DFT results

monoclinic cobalt monogermanide / LDA (remark: doubtful: the average over energy may be far from the value at the Fermi level itself, and can even change the other way) / density of states within about 0.2 eV of the Fermi level: 0.585 states/eV per atom
ordered Sn₀.₅Ge₀.₅ [R-3m], (0001) face, 7.2 Å thick hydrogen-passivated film / PBEsol / density of states within about 0.2 eV of the Fermi level: 0.026 states/eV per atom
S1 Sb2 Se1 Te1 [P2₁/m], (010) face, thickness t = 8.1 Å / rVV10 / ionization energy: 5.02 eV
ordered AlIn₀.₅Ga₀.₅O₃ [R3] / PBE / hole mass (harmonic mean over directions): 1.681 m_e